DFT results

| compound | symmetry | system | method | remark | electron effective mass m* [m_0] |
|---|---|---|---|---|---|
| CaPbGeO4 | Fdd2 | - | PBEsol | doubtful | 1.04 |
| In₂Ga₄Te₅Se | No. 8 | - | LDA | - | 0.16 |
| CuBSTe | No. 24 | - | PBEsol | doubtful: two programs disagree under PBEsol | 0.40 |
| Al₂AsN | No. 8 | - | TPSS | - | 0.19 |
| Zr₄Rh₄Sb₃As | No. 215 | - | GAM | - | 0.37 |
| Ba₂Sn₃O₈ | No. 12 | - | LDA | - | 0.36 |
| cesium tetrafluoroarsenate(III) | No. 5 | - | BLYP | - | 1.41 |
| Rb₂CdZn₂O₄ | No. 12 | - | r²SCAN | - | 0.33 |
| CoI₃ | No. 12 | freestanding sheet, N = 2 layers | rVV10 | doubtful | 2.97 |
| Ga₃AlP₂Sb₂ | No. 6 | - | r²SCAN | doubtful: the gap is so narrow that the bands may be inverted | 0.12 |
| BaCaAg₂TeSF₂ | No. 44 | - | r²SCAN | - | 0.33 |
| SnGeSe₂ | No. 14 | freestanding sheet, 1 ML | HISS | - | 0.22 |
| Hg₂SeS | No. 11 | - | PBEsol+D3 | - | 0.35 |
| Sc₂AsPO₈ | No. 38 | - | LDA | - | 0.89 |
| Cs₂PdH₄ | No. 136 | - | SCAN | - | 1.15 |
| CdIn₂SnAs₂P₂ | No. 42 | - | TASK | - | 0.07 |